compound & symmetry & method & result \\
\hline
trigonal Sc2Al4O9 & P-3c1 & r2SCAN & magnetic moment 0.00 μ_B/atom \\
hexagonal CrMoCl6 & P-62m & r2SCAN+U & calculated band gap Eg 2.70 eV \\
monoclinic CuMgSi3N5 & P2_1 & a learned potential, on a structure that the potential relaxed and DFT didn't & mean atomic volume of the structure optimised with a machine-learned potential and not with DFT 10.03 A^3/atom; E_f (MLIP energy and geometry, not DFT-relaxed) -1.037 eV/atom; MLIP energy above competing phases (MLIP-relaxed structure, no DFT relaxation) 85 meV per atom \\
tetragonal Mg2ZnN2 & I4/mmm & r2SCAN & density ρ 2.97 g/cm³; cohesive energy 3.57 eV/atom \\
tetragonal K2LiNbO4 & I-4 & r2SCAN & formation enthalpy -2.44 eV/atom \\
triclinic C4H10O3Se3 & P1 & r2SCAN+D4 & atomic volume 11.8 A^3/atom \\
tetragonal Ti3Ga2 & P4/mbm & r2SCAN & formation enthalpy -0.47 eV/atom \\
trigonal BiAu3I6 & P312 & r2SCAN+rVV10 & energy above the lowest-energy combination of other phases 37 meV per atom \\
tetragonal MgAl2Se4 & I-4 & HSE06 & calculated band gap Eg 3.78 eV \\
monoclinic Ti3O4 & P2_1/m & PBE & atomic volume 9.4 A^3/atom \\
orthorhombic PuOF2 & Cmc2_1 & r2SCAN+rVV10 & magnetic moment 0.00 μ_B/atom \\
Rb3Lu2CrO6 & C2/m & r2SCAN & formation enthalpy -2.60 eV/atom \\